DFT results

a collision-limit estimate on ωB97M-V//PBE0-D3(BJ) gives the gas-phase reaction AlEt3(py) → AlEt3 + pyridine (py: pyridine) (remark: not checked against measurements) a log10(k∞,max/s⁻¹) at 200 °C of 6.1, a log10(k∞,max/s⁻¹) at 300 °C of 8.2 and a log10(k∞,max/s⁻¹) at 400 °C of 9.7.
PBEsol predicts that an α-In2Se3-type monolayer of Ga2Se3 (at -4% biaxial strain, in a form with sixfold metals and the middle anion centred (AbCaB), on the polar form's lattice) (remark: not checked against measurements; the gap closes away from the polar form, so it's sensitive to the k-mesh) has a total energy referenced to the polar state of 154.82 meV per 5-atom cell.